Crystal; Case; Functional; Remark; q_Bader(molecule) [e]; Molecular spin population as a fraction of that of the isolated molecule; Bond distance within the molecule [angstrom]; Displacement of the most displaced atom of the amorphous host [angstrom]; Energy cost of deforming the glass [eV]
amorphous SiO2 of ordinary density, built by bond switching; one triplet O2 molecule, at one cell's lowest site, centred 3.15 Å from the nearest atom of the undisturbed glass, closest contact O to O 3.14 Å, at rest; r2SCAN+rVV10; "the glass is a bond-switching model; the search can miss sites where the gas takes an electron or reacts"; -0.01; 0.99; 1.224; 0.02; 0.00